corundum (Al2O3), Ge_Al-Vac_Al pair, charge 0, spin 1, about C1 symmetry, nucleus: Al with 6 O at 1.79 to 2.04 Å, 1.94 Å from the atom with the most spin, mean of 2 alike by PBEsol on HSE06 geometries (remark: the ground state is unsure) → quadrupole coupling eQVzz/h of ²⁷Al -2.11 MHz, net spin on the atom (in its Voronoi cell) -0.004 electrons